DFT results

1. six-coordinate site of α-AlF3(01-12), reaction Al* + 3 F* + 3 Hacac(g) → Al vacancy + Al(acac)3(g) + 3 HF(g) at a top Al atom (originally bonded to 6 F), lateral cell area of 1.92 nm²: r2SCAN+rVV10 (remark: this method missed its lab check on which materials etch) overall reaction energy, normalized per atom removed 4.54 eV
2. Ti2AlC (P6_3/mmc, no. 194), point defect Pt(Al): optB86b-vdW on r2SCAN geometries (remark: not checked against measurements) dissolution energy of Pt with elemental bulk Pt and Al as reference states -0.17 eV
3. the reaction Al(C2H5)2F* → Al(C2H5)F* + C2H5* on Al-terminated D023-ZrAl3(110): harmonic transition-state theory on optB88-vdW//rev-vdW-DF2 (remark: the same calculation in rev-vdW-DF2 missed its lab check on barriers) base-10 logarithm of the forward reaction rate constant in s⁻¹ at 200 °C 12.5, base-10 logarithm of the forward reaction rate constant in s⁻¹ at 300 °C 12.5, base-10 logarithm of the forward reaction rate constant in s⁻¹ at 400 °C 12.5, log10 kb (s⁻¹ per site, unit coverages) at 300 °C 11.1, log10 of the fraction of gas-phase collisions with the surface that lead to reaction at 300 °C 0.0
4. clean AlN(10-10), band of the antisymmetric C-H stretch of CH3 bonded to N (mixed with the C-H stretch of CH3 bonded to N; the 2nd highest in wavenumber of 3 such; 7 modes per cell) at the reacting site after the step Hf(NMe2)4 → Hf(NMe2)3* + NMe2*, lateral cell size 0.9 nm²: HSE06-D3(BJ) (remark: the product may have lower forms) intensity-weighted mean harmonic frequency 3036 1/cm